Simulation summary

When Hf4ZrTiN4 (space group P2/m, monoclinic) is calculated with r2SCAN, the density is 11.14 g/cm³, the mean distance to the nearest neighbour is 2.230 Å, the lattice constant a is 5.530 Å, the lattice constant b is 3.191 Å, the lattice constant c is 7.897 Å and the β of the conventional cell is 103.5 °.
We ran r2SCAN on HfSn3O8 (space group I-42m, tetragonal) and found that its highest zone-centre vibration of the computed cell is 743.5 cm⁻¹.
We ran r2SCAN+rVV10 on MoSnPtS6 (space group Cm, monoclinic) and found that its energy of formation is -0.53 eV/atom.
When ZrHfNiSi3 (space group Amm2, orthorhombic) is calculated with r2SCAN, the density of states within about 0.2 eV of the Fermi level is 0.545 states/eV per atom.
We ran LDA on WMoCuPt (space group Pmmm, orthorhombic) and found that its volume is 14.0 Å³/atom.
We ran HSE06 on Zn3CdO4 (space group Pmmm, orthorhombic) and found that its density is 7.270 g/cm³, its mean distance to the nearest neighbour is 2.142 Å, its lattice constant a is 3.081 Å, its lattice constant b is 4.431 Å, its lattice constant c is 6.233 Å and its mean distance from the Zn site to its 6 nearest neighbours is 2.178 Å.
When SrTiNiAs2 (space group I-4m2) is calculated with LDA, the density of states within about 0.2 eV of the Fermi level is 0.240 states/eV per atom.
We ran HSE12 on GaAl2B2N5 (space group Imm2, orthorhombic) and found that its calculated smallest direct gap is 4.678 eV.
We ran SCAN on Ag2ZnSiSe2S2 (space group Pc, monoclinic) (remark: doubtful: it includes the strain energy of another functional's geometry) and found that its energy of mixing from Ag2ZnSiS4 and Ag2ZnSiSe4 in the Pmn21 structure is 2.106 meV/atom.
When BeCdSSe (space group Pmc21, orthorhombic) is calculated with PET-MAD-S 1.6 (machine-learned potential), the shear modulus (Hill average) is 29.31 GPa, the Young's modulus (Hill average) is 76.86 GPa, the Poisson's ratio (Hill average) is 0.311, the longitudinal speed of sound in a polycrystal is 4.795 km/s, the transverse speed of sound in a polycrystal is 2.510 km/s and the elastic Debye temperature is 304.2 K.
When KAlS2 (space group I-42d) is calculated with r2SCAN, the density is 2.158 g/cm³, the mean distance to the nearest neighbour is 2.481 Å, the lattice constant a is 6.849 Å, the lattice constant c is 8.543 Å and the mean distance from the S site to its 2 nearest neighbours is 2.261 Å.
When MgPdF6 (space group Fm-3m, cubic) is calculated with PBEsol, the static permittivity is 4.9.